Simulation summary

Task: estimate the DFT (r2SCAN) result for CaGeNNi (P4/nmm, tetragonal).
Answer: field gradient Vzz (N) 2.27 ×10²¹ V/m², field gradient's asymmetry (N) 0.00, quadrupole coupling size (N) 1.12 MHz and highest NQR line (N) 0.841 MHz

Q: What does DFT (r2SCAN) give for Ba₅Pt₂ (C2/c, monoclinic)?
A: The states at the Fermi level per eV per atom of its element (Ba 5d) is 0.79 and the states at the Fermi level per eV per atom of its element (Pt 5d) is 0.084.

Task: estimate the DFT (r2SCAN) result for Pt₄Si₄Zr₃ (Immm, orthorhombic).
Answer: colour CIELAB (L*) 74, colour CIELAB (a*) 1, colour CIELAB (b*) -1 and colour CIELAB (C*) 1

Task: estimate the r²SCAN+rVV10 shifted to the HSE06 gap result for Au2(Se6)(AsF6)2 (P-1).
Answer: theoretical onset above band gap 0.14 eV, onset of direct absorption at 10 per μm 2.35 eV, direct absorption at 589 nm 0.00 per μm and efficiency of an ideal solar cell 0.5 μm thick by direct absorption 15.2 %

Task: estimate the DFT (r2SCAN) result for CrLi₃Pu₂S₆ (C2/m, monoclinic).
Answer: field gradient Vzz (Cr) 0.58 ×10²¹ V/m², field gradient's asymmetry (Cr) 0.66, quadrupole coupling size (Cr) 2.12 MHz and highest NQR line (Cr) 1.13 MHz

Q: What does hybrid DFT (HSE06) give for Cs₂KPo₄Ta (I4̄2m, tetragonal)?
A: The theoretical least direct gap is 1.76 eV, the theoretical band gap with spin-orbit coupling is 1.28 eV and the theoretical least direct gap with spin-orbit coupling is 1.28 eV.

Q: What does r²SCAN+rVV10 give for CuSe₃SmSr (Cmcm, orthorhombic)?
A: The electron density of states mass is 0.72 m_e, the effective density of conduction states at 300 K is 1.5e+19 per cm³, the distance to the next conduction band is 0.36 eV, the hole mass is 0.92 m_e, the hole density of states mass is 1.4 m_e and the effective density of valence states at 300 K is 4.3e+19 per cm³.

Q: What does r²SCAN+rVV10 shifted to the HSE06 gap give for Cl₁₀ORe₂Tl₃ (I4/mmm, tetragonal)?
A: The theoretical onset above band gap is 0.40 eV, the onset of direct absorption at 10 per μm is 1.70 eV, the direct absorption at 589 nm is 0.55 per μm and the efficiency of an ideal solar cell 0.5 μm thick by direct absorption is 15.4 %.

Task: estimate the DFT (r2SCAN) result for AlNbPt₂ (P4/mmm, tetragonal).
Answer: interband ε2 (3 eV) 14 and interband ε2 (5 eV) 11

Q: What does DFT (r2SCAN) give for AgIn₂La₈ (Immm, orthorhombic)?
A: The states at the Fermi level is 1.07 per eV per atom.

Task: estimate the r²SCAN+rVV10 result for Ba3Pd2As2 (Immm) (remark: metallic, and in good metals electrons carry most of the heat).
Answer: bulk over shear modulus 2.39, longitudinal sound speed 3.38 km/s, transverse sound speed 1.75 km/s, mean sound speed 1.96 km/s, Debye temperature 190 K and minimum lattice thermal conductivity 0.41 W/(m K)

Task: estimate the DFT (r2SCAN) result for Ni₂RbS₃ (R3̄m, rhombohedral).
Answer: mean Bader charge (Rb) 0.82 e, mean Bader charge (Ni) 0.57 e and mean Bader charge (S) -0.65 e

Q: What does DFT (r2SCAN) give for Cu₂Pd₇ (P3̄1m, trigonal)?
A: The nearest neighbours (Pd–Cu) is 2.67 Å and the nearest neighbours (Pd–Pd) is 2.68 Å.

Q: What does DFT (r2SCAN) give for Mg4PtGa3 (Pmm2)?
A: The absorption of a small sphere in water (400 to 700 nm) is 12 μm²/μm³ and the absorption of a small sphere in water (700 to 1350 nm) is 3.2 μm²/μm³.

Task: estimate the DFT (r2SCAN) result for antimony-121 Mössbauer spectra of As₂Pd₈Sb (C2/m, monoclinic).
Answer: isomer shift against InSb (Sb) 1.44 mm/s, quadrupole coupling (Sb) -5.79 mm/s, field gradient Vzz (Sb) 13.2 ×10²¹ V/m² and field gradient's asymmetry (Sb) 0.12

Q: What does r²SCAN+U+rVV10 give for Br₆CrRh (C2, monoclinic)?
A: The volume is 26.2 Å³ per atom.